Calculated properties

| Crystal | Symmetry | experiment | Theory | ΔE_f [eV atom⁻¹] |
|---|---|---|---|---|
| Al2CN | P-3m1, trigonal | - | DFT (r2SCAN) | -0.42 |
| TiAl9Cu5S20 | R-3m, rhombohedral | - | DFT (r2SCAN) | -1.00 |
| MoO3 | R3 | MoO3 (orthorhombic MoO3 type, Pnma): formation enthalpy = -180.3 kcal/mol (298 K) | r2SCAN+rVV10 | -2.04 |
| Ni6ThCs2P6 | I4/mmm, tetragonal | - | DFT (r2SCAN) | -0.72 |
| TaVO5 | Pnma | - | DFT (r2SCAN) | -2.84 |
| Ni13Zn3O16 | P4/mmm, tetragonal | - | r2SCAN+U | -1.30 |
| Al3GaZn2 | P-3m1, trigonal | - | DFT (r2SCAN) | 0.05 |
| 2H-silicon carbide | P63mc, hexagonal | SiC (phase not stated): formation enthalpy = -66.2 kJ/mol (298 K) | DFT (r2SCAN) | -0.29 |
| scandium sesquisulfide (Sc2S3) | Fddd, orthorhombic | formation enthalpy = -1171.5 kJ/mol (298 K) | hybrid DFT (HSE06) | -2.15 |
| SnHfS3 | Cmc21, orthorhombic | - | r2SCAN+rVV10 | -1.26 |
| Be2PF | R-3m | - | r2SCAN+rVV10 | -1.38 |
| WTiZnLiO6 | P-1, triclinic | - | r2SCAN+rVV10 | -2.50 |